Calculated properties

AsInSeZn (space group R3m, no. 160)
functional: MVS
harmonic mean of the directional hole effective masses: 0.249 m0

Cu$_{3}$S$_{2}$Te$_{2}$V (space group Cmm2, no. 35)
functional: r²SCAN
harmonic mean of the directional hole effective masses: 0.450 m0

AuH$_{2}$Li (space group R$\bar{3}$m, no. 166)
functional: mBJ
harmonic mean of the directional hole effective masses: 0.216 m0

Be$_{4}$MgSSe$_{4}$ (space group I$\bar{4}$m2, no. 119)
functional: GGA-PBEsol
remark: doubtful
harmonic mean of the directional hole effective masses: 0.523 m0

As$_{2}$CaMgRb$_{2}$ (space group P$\bar{4}$m2, no. 115)
functional: N12
remark: doubtful
harmonic mean of the directional hole effective masses: 1.635 m0

Ag$_{3}$NaS$_{4}$Zr (space group P$\bar{4}$3m, no. 215)
functional: r2SCAN+rVV10
harmonic mean of the directional hole effective masses: 0.747 m0

Na2BaSiS4 (space group I-42m)
functional: r²SCAN
harmonic mean of the directional hole effective masses: 1.292 m0

BInN$_{2}$ (space group P$\bar{4}$m2, no. 115)
functional: LDA
harmonic mean of the directional hole effective masses: 0.311 m0

Cd3HgBe2Te6 (space group P3m1)
functional: r²SCAN
harmonic mean of the directional hole effective masses: 0.241 m0

As$_{2}$CaCs$_{2}$Mg (space group P$\bar{4}$m2, no. 115)
functional: HISS
remark: doubtful
harmonic mean of the directional hole effective masses: 1.782 m0

KBeN (space group Cmce)
functional: r²SCAN
remark: doubtful
harmonic mean of the directional hole effective masses: 1.254 m0

AuCuK$_{2}$Se$_{2}$ (space group C2/m, no. 12)
functional: TASK
remark: doubtful
harmonic mean of the directional hole effective masses: 0.484 m0

AlNbO$_{4}$ (space group F$\bar{4}$3m, no. 216)
functional: r2SCAN-L
remark: doubtful
harmonic mean of the directional hole effective masses: 2.376 m0

In$_{3}$SbTe$_{6}$Y$_{2}$ (space group Cm, no. 8)
functional: LDA
remark: doubtful: the gap is so narrow that the bands may be inverted
harmonic mean of the directional hole effective masses: 0.283 m0

Cs3KRb2Au3Br3 (space group Cm)
functional: r²SCAN
remark: doubtful
harmonic mean of the directional hole effective masses: 4.246 m0

Al2Ga2PAsSb2 (space group Amm2)
functional: HSE06
harmonic mean of the directional hole effective masses: 0.179 m0
alloy formation enthalpy from the Amm2 parent compounds Ga$_{4}$PAsSb$_{2}$ and Al$_{4}$PAsSb$_{2}$: 3.059 meV per atom

S$_{4}$VY (space group I4$_{1}$/amd, no. 141)
functional: LDA
harmonic mean of the directional hole effective masses: 0.981 m0

GeO$_{8}$Si$_{2}$Ti (space group Immm, no. 71)
functional: TASK
harmonic mean of the directional hole effective masses: 1.470 m0

Ag$_{2}$Te$_{4}$TiZn (space group I$\bar{4}$, no. 82)
functional: r²SCAN
harmonic mean of the directional hole effective masses: 0.488 m0

InAl2Ga3N6 (space group P1)
functional: r²SCAN
harmonic mean of the directional hole effective masses: 0.543 m0
maximum phonon frequency at Γ (simulation cell): 742.2 cm^-1
alloy formation enthalpy from the P31m parent compounds InGa$_{5}$N$_{6}$ and InAl$_{5}$N$_{6}$: -1.566 meV per atom

Zn2OS (space group I-42d)
functional: HISS
harmonic mean of the directional hole effective masses: 0.747 m0
Voigt–Reuss–Hill shear modulus: 43.28 GPa
polycrystalline Young's modulus (Hill): 115.2 GPa
elastic tensor component C$_{11}$: 143.8 GPa
elastic tensor component C$_{12}$: 96.17 GPa
elastic tensor component C$_{13}$: 97.60 GPa

ScVO4 (space group Cmcm)
functional: GAM
remark: doubtful
harmonic mean of the directional hole effective masses: 2.442 m0

CsF$_{6}$LiPd (space group P312, no. 149)
functional: r²SCAN
remark: doubtful
harmonic mean of the directional hole effective masses: 5.934 m0

Al$_{2}$As$_{5}$B$_{2}$Ga (space group R3m, no. 160)
functional: TPSS
harmonic mean of the directional hole effective masses: 0.212 m0

Al$_{3}$N$_{5}$Sc$_{2}$ (space group Imm2, no. 44)
functional: TASK
remark: doubtful
harmonic mean of the directional hole effective masses: 3.704 m0

Cs2SeI4 (space group I4/mmm)
functional: r²SCAN
remark: doubtful
harmonic mean of the directional hole effective masses: 6.007 m0

GaAlBAs3 (space group Imm2)
functional: PBEsol+D3(BJ)-ATM
harmonic mean of the directional hole effective masses: 0.183 m0
Voigt–Reuss–Hill shear modulus: 52.81 GPa
polycrystalline Young's modulus (Hill): 132.4 GPa
VRH Poisson's ratio: 0.254
Vickers hardness (empirical model): 7.974 GPa

rhombohedral KNbO$_{3}$
functional: r²SCAN
remark: doubtful
harmonic mean of the directional hole effective masses: 1.689 m0

CdK$_{2}$MgP$_{2}$ (space group P$\bar{4}$m2, no. 115)
functional: r²SCAN
remark: doubtful
harmonic mean of the directional hole effective masses: 0.620 m0

BiGe$_{2}$S$_{5}$Sb (space group Cm, no. 8)
functional: r²SCAN
harmonic mean of the directional hole effective masses: 0.461 m0

Cd$_{3}$MgO$_{6}$Zn$_{2}$ (space group P3m1, no. 156)
functional: r²SCAN
harmonic mean of the directional hole effective masses: 0.517 m0

Ba$_{2}$CdF$_{2}$Te$_{2}$ (space group P$\bar{4}$m2, no. 115)
functional: HLE17
remark: doubtful
harmonic mean of the directional hole effective masses: 0.978 m0